ωB97M-V/SMD//B3LYP-D4 gives the aqueous cleavage of the Ge-O bond of GeH(SiH3)2-OH (a cluster model of SiGe) by HF (3 further explicit waters, etchant at 1 mol/L, associative path) (remark: this method missed its lab check; no saddle was found, so a constrained structure stands in for it) a ΔE(TS2, Ge–O cleavage) relative to separated reactants of -39.1 kJ/mol.